Calculations on F20Mg7Zn3 in No. 31 with DFT (r2SCAN) yield a ΔEf of -3.46 eV atom⁻¹.
Calculations on orpiment (arsenic trisulfide) with r²SCAN+rVV10 yield a ΔEf of -0.17 eV atom⁻¹. Experimentally, it has a formation enthalpy of -85.8 kJ/mol (α, orpiment, 298.15 K).
With DFT (r2SCAN), we obtain for Bi24O41V2 in No. 16 a ΔEf of -1.45 eV atom⁻¹.
Calculations on Ti2WC3 in P-3m1 with DFT (r2SCAN) yield a ΔEf of -0.67 eV atom⁻¹.
With DFT (r2SCAN), we obtain for BaInO in P4/mmm a ΔEf of -1.79 eV atom⁻¹.
Calculations on LiO4TiW in No. 91 with r²SCAN+U yield a ΔEf of -2.49 eV atom⁻¹.
Calculations on AgGeTe3Tl in No. 124 with DFT (r2SCAN) yield a ΔEf of -0.17 eV atom⁻¹.
With r²SCAN+U, we obtain for Li5Cr2V5O12 in P1 a ΔEf of -2.39 eV atom⁻¹.
With DFT (r2SCAN), we obtain for IrRh6RuV in No. 65 a ΔEf of -0.21 eV atom⁻¹.
Calculations on La3Pd4Y5 in No. 123 with DFT (r2SCAN) yield a ΔEf of -0.58 eV atom⁻¹.
Calculations on Mo5N8Ta6W in No. 25 with DFT (r2SCAN) yield a ΔEf of -0.85 eV atom⁻¹.
Calculations on O6Rh3Y in No. 12 with DFT (r2SCAN) yield a ΔEf of -1.61 eV atom⁻¹.
Calculations on B4WY in No. 55 with DFT (r2SCAN) yield a ΔEf of -0.63 eV atom⁻¹.
With r²SCAN+rVV10, we obtain for Ag2BiLi4Sb in No. 115 a ΔEf of -0.43 eV atom⁻¹.
Calculations on titanium monoselenide in No. 194 with DFT (r2SCAN) yield a ΔEf of -1.26 eV atom⁻¹. When TiSe (phase not stated) is measured, the formation enthalpy is -222 kJ/mol (298.15 K, provisional value, uncertainty 42 kJ/mol, phase homogeneity range uncertain, calorimetry).
With DFT (r2SCAN), we obtain for YMn2H in C2/m a ΔEf of -0.16 eV atom⁻¹.